rutile TiO2, (101) film at +0.5% biaxial strain, space group P1, the ideal rutile cell's axes by PBEsol (remark: not checked against measurements; its symmetry isn't settled) → a-axis lattice constant 4.606 Å, unit-cell dimension b 4.616 Å, lattice parameter c 2.936 Å, formula-unit volume 31.22 Å3, max(abs(α − 90°), abs(β − 90°), abs(γ − 90°)) 0.4 °
TiO₂ (anatase, 12 f.u.) with 1 of the Ti sites occupied by Sr and 1 of the O sites vacant, lowest-energy configuration found, zero stress, space group P1, axes of the ideal anatase cell with a ≤ b by r2SCAN+rVV10 (remark: not checked against measurements; the anatase cell is partly reconstructed) → a-axis lattice constant 3.499 Å, unit-cell dimension b 3.708 Å, lattice parameter c 10.808 Å, formula-unit volume 35.01 Å3, max(abs(α − 90°), abs(β − 90°), abs(γ − 90°)) 3.1 °
h-BN-like GaN with 8.33% Gd substitution on the cation sublattice, layers constrained to be planar, in-plane cell vectors of the wurtzite phase's (0001) plane scaled by -2% biaxial strain, one special quasi-random Ga₄₄Gd₄N₄₈ cell by PBEsol (remark: not checked against measurements) → a-axis lattice constant 3.174 Å, lattice constant c 5.668 Å
a (101) superlattice of rutile TiO2 and HfO2, 2 and 1 cation planes in turn, stress-free, space group P21/c, the ideal rutile cell's axes by LDA (remark: not checked against measurements; the rutile cell can't hold a distortion that may lower it) → a-axis lattice constant 4.620 Å, unit-cell dimension b 4.643 Å, lattice parameter c 3.015 Å, formula-unit volume 32.34 Å3, max(abs(α − 90°), abs(β − 90°), abs(γ − 90°)) 0.2 °
yttrium-doped ZrO₂ in the polar Pca2_1 phase, Y on 6.25% of cation sites with compensating V_O on 1.56% of O sites, (111) thin film under 0% biaxial strain, one quasirandom Zr₃₀Y₂O₆₃ supercell by LDA (remark: not checked against measurements) → a-axis lattice constant 5.215 Å, cell length b 5.033 Å, lattice constant c 5.066 Å
a (001) superlattice of anatase TiO2 and SnO2, 2 and 2 cation planes in turn, stress-free, space group Pmma, the ideal anatase cell's axes a ≤ b by PBEsol (remark: not checked against measurements) → a-axis lattice constant 3.828 Å, unit-cell dimension b 3.907 Å, lattice parameter c 10.090 Å, formula-unit volume 37.73 Å3
Mg-Zr co-doped wurtzite AlN with 8.33% Mg and 8.33% Zr on the cation sites, (0001) thin film under +2% biaxial strain, one quasirandom Al₄₀Mg₄Zr₄N₄₈ supercell by LDA (remark: not checked against measurements) → a-axis lattice constant 3.221 Å, lattice constant c 4.874 Å
La-substituted wurtzite Al₀.₇₅Sc₀.₂₅N (16.7% cation-site substitution), (0001) thin film under 0% biaxial strain, one quasirandom Al₂₈Sc₁₂La₈N₄₈ supercell by r2SCAN+rVV10 (remark: not checked against measurements) → a-axis lattice constant 3.364 Å, lattice constant c 5.207 Å
TiO₂ (anatase, 8 f.u.) with Y on 2 of the Ti sites and Cl on 2 of the O sites, most stable ordering identified (P1̄), optimized at zero stress, undistorted anatase axes labeled so that a ≤ b by r2SCAN+rVV10 (remark: not checked against measurements; functionals give different forms of the anatase cell) → a-axis lattice constant 3.850 Å, unit-cell dimension b 3.935 Å, lattice parameter c 10.654 Å, formula-unit volume 39.85 Å3, max(abs(α − 90°), abs(β − 90°), abs(γ − 90°)) 6.5 °
Li/V co-doped rocksalt AlN with 4.17% Li and 4.17% V on the cation sites, fully relaxed, single Al₄₄Li₂V₂N₄₈ SQS by r2SCAN+rVV10 (remark: not checked against measurements) → a-axis lattice constant 4.045 Å
TiO₂ in the rutile structure with Ti partially replaced by La and W (2 and 1, respectively, in 8 formula units), stress-free P1 cell, most stable atomic arrangement found, axes from the ideal rutile unit cell (a ≤ b) by PBEsol (remark: not checked against measurements; the rutile cell is partly reconstructed) → a-axis lattice constant 5.014 Å, unit-cell dimension b 5.064 Å, lattice parameter c 3.240 Å, formula-unit volume 39.64 Å3, max(abs(α − 90°), abs(β − 90°), abs(γ − 90°)) 11.7 °
polar orthorhombic (Pca21) Hf0.5Zr0.5O2 with Ba on 3.12% of the cation sites and compensating vacancies on 1.56% of the O sites, (111) film at +3% biaxial strain, one quasi-random Zr16Hf15BaO63 cell by PBEsol (remark: not checked against measurements) → a-axis lattice constant 5.330 Å, cell length b 5.105 Å, lattice constant c 5.130 Å
rock salt GaN with Ca on 4.17% of the cation sites and Ta on 2.08% of the cation sites, stress-free, one quasi-random Ga45Ca2TaN48 cell by LDA (remark: not checked against measurements) → a-axis lattice constant 4.218 Å
Na-Al co-doped wurtzite ZnO with 4.17% Na and 4.17% Al on the cation sites, fully relaxed, single Zn₄₄Na₂Al₂O₄₈ SQS by HSE06 (remark: not checked against measurements) → a-axis lattice constant 3.253 Å, lattice constant c 5.224 Å
h-BN-like AlN with 6.25% B substitution on the cation sublattice, layers constrained to be planar, fully relaxed, single Al₄₅B₃N₄₈ SQS by PBEsol (remark: not checked against measurements) → a-axis lattice constant 3.237 Å, lattice constant c 4.243 Å
BaNb₄O₆ (P4/mmm) by r2SCAN → cell parameter a 4.192 Å, lattice parameter c 8.215 Å; vs lab value: a = 4.182, c = 8.213 Å (X-ray diffraction)
Li-Hf co-doped wurtzite GaN with 2.08% Li and 4.17% Hf on the cation sites, fully relaxed, single Ga₄₅Hf₂LiN₄₈ SQS by r2SCAN+rVV10 (remark: not checked against measurements) → a-axis lattice constant 3.195 Å, lattice constant c 5.182 Å
rock salt-type Ga₀.₇₅Sc₀.₂₅N:La (4.17% of cations), fully relaxed, single Ga₃₄Sc₁₂La₂N₄₈ SQS by PBEsol (remark: not checked against measurements) → a-axis lattice constant 4.429 Å
aluminum-doped ZrO₂ in the polar Pca2_1 phase, Al on 6.25% of cation sites with compensating V_O on 1.56% of O sites, fully relaxed, single Zr₃₀Al₂O₆₃ SQS by r2SCAN (remark: not checked against measurements) → a-axis lattice constant 5.276 Å, cell length b 5.054 Å, lattice constant c 5.081 Å
Mg/Zr co-doped rocksalt GaN with 4.17% Mg and 4.17% Zr on the cation sites, fully relaxed, single Ga₄₄Mg₂Zr₂N₄₈ SQS by r2SCAN (remark: not checked against measurements) → a-axis lattice constant 4.246 Å
Zn-Si co-doped wurtzite AlN with 8.33% Zn and 8.33% Si on the cation sites, fully relaxed, single Al₄₀Zn₄Si₄N₄₈ SQS by HSE06 (remark: not checked against measurements) → a-axis lattice constant 3.103 Å, lattice constant c 4.984 Å
Be/Hf co-doped rocksalt AlN with 16.7% Be and 16.7% Hf on the cation sites, fully relaxed, single Al₃₂Be₈Hf₈N₄₈ SQS by LDA (remark: not checked against measurements) → a-axis lattice constant 4.113 Å
w-AlN with 4.17% of the anion sites occupied by C and 4.17% by O, variable-cell relaxation to zero stress, Al₄₈C₂N₄₄O₂ supercell by r2SCAN+rVV10 (remark: not checked against measurements) → a-axis lattice constant 3.111 Å, lattice constant c 4.978 Å
strontium-doped HfO₂ in the polar Pca2_1 phase, Sr on 6.25% of cation sites with compensating V_O on 3.12% of O sites, (111) thin film under 0% biaxial strain, one quasirandom Hf₃₀Sr₂O₆₂ supercell by LDA (remark: not checked against measurements) → a-axis lattice constant 5.204 Å, cell length b 4.981 Å, lattice constant c 5.048 Å